DFT results

Task: estimate the r2SCAN+rVV10 result for Ga1 O1 Se1 Tl1 in Pca2_1.
Answer: field gradient Vzz (O) -10.0 ×10²¹ V/m², field gradient's asymmetry (O) 0.12, quadrupole coupling size (O) 6.22 MHz, highest NQR line (O) 1.86 MHz, field gradient Vzz (Se) 23.3 ×10²¹ V/m² and field gradient's asymmetry (Se) 0.22

Task: estimate the r2SCAN+U result for Bi2 Ni1 O12 Pb2 Ti3 in P1.
Answer: Neel temperature 1.0 K, mean field temperature 6.4 K, Curie Weiss temperature -6.4 K, magnon bandwidth 1.7 meV and fastest magnon speed 1.5 km/s

Q: What does r2SCAN give for Ir1 K4 Rh3 S8 in R-3m?
A: The electron mass (in the ab plane) is 0.40 m_e and the electron mass (along c) is 1.2 m_e.

Task: estimate the r2SCAN result for Nb1 Ta3 in P4/mmm.
Answer: permittivity at 633 nm (ε1) -3.7 and permittivity at 633 nm (ε2) 7.9

Q: What does r2SCAN give for Cu2 Sr1 Zn2 in I4/mmm?
A: The electrons per atom (filled shells, Cu 3d) is 9.8, the band centre from the Fermi level (filled shells, Cu 3d) is -3.09 eV, the electrons per atom (filled shells, Zn 3d) is 10 and the band centre from the Fermi level (filled shells, Zn 3d) is -7.44 eV.

Task: estimate the HSE06 result for Cl2 H4 Mg1 S2 in C2/m.
Answer: calculated least direct gap 4.85 eV and calculated band gap with spin-orbit coupling 4.85 eV

Task: estimate the r2SCAN result for As2 Pd1 Ti2 in P6_3/mmc.
Answer: volume 17 Å³/atom

Q: What does r2SCAN+rVV10 give for C7H17NaO10 in P21?
A: The energy above hull is 147 meV/atom, the cohesive energy is 4.32 eV/atom and the density is 1.69 g/cm³.

Task: estimate the r2SCAN result for ThPSe in P4/nmm.
Answer: mean Bader charge (Th) 2.10 e, mean Bader charge (P) -0.91 e and mean Bader charge (Se) -1.19 e

Task: estimate the r2SCAN+rVV10 shifted to the HSE06 gap result for I4 Na1 Sb1 in C2/m.
Answer: refractive index at long wavelengths 2.53, electronic permittivity 6.42, refractive index at 589 nm 2.95, birefringence at long wavelengths 0.091, birefringence at 589 nm 0.161 and onset of direct absorption at 1 per μm 2.20 eV

Q: What does r2SCAN give for Ce3 La1 Na4 S8 in R-3m?
A: The electron density of states mass is 9.4 m_e, the effective density of conduction states at 300 K is 7.2e+20 per cm³, the distance to the next conduction band of its spin is 0.01 eV, the distance to the conduction bottom of the other spin is 0.05 eV, the hole density of states mass is 19 m_e and the effective density of valence states at 300 K is 2.1e+21 per cm³.

Task: estimate the r2SCAN result for SrPtZn2 in R3m.
Answer: electrons per atom (filled shells, Pt 5d) 9.5, band centre from the Fermi level (filled shells, Pt 5d) -3.26 eV, electrons per atom (filled shells, Zn 3d) 10 and band centre from the Fermi level (filled shells, Zn 3d) -7.47 eV

Q: What does r2SCAN give for Au4 Gd1 Y3 in Pm?
A: The states at the Fermi level per eV per atom of its element (Gd 5d) is 0.93, the states at the Fermi level per eV per atom of its element (Gd 4f) is 0.075, the states at the Fermi level per eV per atom of its element (Y 4d) is 0.96 and the states at the Fermi level per eV per atom of its element (Au 5d) is 0.053.

Q: What does r2SCAN give for Nb5 Pt1 Ti6 in Immm?
A: The interband ε2 (3 eV) is 17 and the interband ε2 (5 eV) is 9.8.

Q: What does r2SCAN give for Au1 Cu6 Si2 in C2/m?
A: The plasma frequency is 5.84 eV, the rms Fermi velocity is 8.37 ×10⁵ m/s, the resistivity times mean free path is 12.5 ×10⁻¹⁶ Ω m², the lowest plasma frequency is 5.18 eV, the highest plasma frequency is 6.31 eV and the resistivity times mean free path along best axis is 10.7 ×10⁻¹⁶ Ω m².

Task: estimate the r2SCAN result for YAg2Ga in P63/mmc.
Answer: states at the Fermi level 0.54 per eV per atom

Task: estimate the r2SCAN result for Ag1 Al3 La12 in P4/mmm.
Answer: interband ε2 (3 eV) 8.3 and interband ε2 (5 eV) 6.9

Task: estimate the r2SCAN result for VW4Cr5 in P4/mmm.
Answer: absorption of a small sphere in water (400 to 700 nm) 8.4 μm²/μm³ and absorption of a small sphere in water (700 to 1350 nm) 3.2 μm²/μm³

Task: estimate the r2SCAN result for As4 Ca2 Mg1 Pd3 in P-4m2.
Answer: states at the Fermi level per eV per atom of its element (Ca 3d) 0.18, states at the Fermi level per eV per atom of its element (Pd 4d) 0.42, states at the Fermi level per eV per atom of its element (As 4s) 0.047 and states at the Fermi level per eV per atom of its element (As 4p) 0.51

Q: What does r2SCAN give for Pd6GaAl in P4/mmm?
A: The mean interband ε2 from 800 to 2500 nm is 28.

Task: estimate the HSE06 result for Ba1 Ge1 S3 in P2_1/c.
Answer: calculated least direct gap 3.04 eV and calculated band gap with spin-orbit coupling 2.92 eV

Task: estimate the r2SCAN result for Cu1 Ir1 Rh4 in C2/m.
Answer: volume 14 Å³/atom

Task: estimate the r2SCAN+U+rVV10 result for Cl8 Cu1 Mn2 Rb1 in P-3.
Answer: site moments (Cu) -0.71 μB and site moments (Mn) 4.16 μB

Q: What does r2SCAN give for As2 Ge2 Nb1 Ta1 in P4mm?
A: The shear modulus is 99.6 GPa, the Young's modulus is 246 GPa, the Poisson ratio is 0.23, the density is 9.28 g/cm³, the hydrostatic bulk modulus is 153 GPa and the universal anisotropy index is 0.19.

Q: What does r2SCAN give for Pt1 Si3 Y1 in I4mm?
A: The unscreened plasma energy of free electrons is 5.03 eV, the least unscreened plasma energy over polarisations is 3.63 eV, the lowest plasmon is 17.37 eV, the sunlight absorbed by an opaque piece is 42 %, the daylight through a 10 nm film is 19 % and the width of hyperbolic range is 0.00 eV.

Q: What does r2SCAN give for Ge1 Mn6 V1 in P4/mmm?
A: The unscreened plasma energy of free electrons is 3.62 eV, the least unscreened plasma energy over polarisations is 3.56 eV, the lowest plasmon is 15.20 eV, the sunlight absorbed by an opaque piece is 49 %, the daylight through a 10 nm film is 32 % and the width of hyperbolic range is 0.00 eV.

Task: estimate the r2SCAN result for Pd1 Rh1 Se3 in R-3.
Answer: unscreened plasma energy of free electrons 2.73 eV, lowest plasmon 20.01 eV, sunlight absorbed by an opaque piece 44 %, daylight through a 10 nm film 25 %, width of hyperbolic range 0.00 eV and mean interband ε2 from 800 to 2500 nm 34

Task: estimate the r2SCAN+rVV10 result for Cs2 Pa1 Se6 Y2 in C2/m.
Answer: net moment 0.1 μB/atom

Q: What does r2SCAN+U give for orthorhombic perovskite terbium cobaltite?
A: The elastic constant (C44) is 101 GPa, the elastic constant (C55) is 139 GPa and the elastic constant (C66) is 130 GPa.

Q: What does r2SCAN+rVV10 give for Ce2 Cs2 Pb1 Se6 in C2/m?
A: The volume is 36 Å³/atom.

Q: What does r2SCAN give for Pr2H4S in R-3m?
A: The hole mass (in the ab plane) is 0.13 m_e and the hole mass (along c) is 2.0 m_e.

Q: What does r2SCAN shifted to the HSE06 gap give for Al2 Cs2 O10 Si3 in Fdd2?
A: The refractive index at long wavelengths is 1.55, the electronic permittivity is 2.39, the refractive index at 589 nm is 1.56, the birefringence at long wavelengths is 0.007, the birefringence at 589 nm is 0.007 and the Abbe number is 75.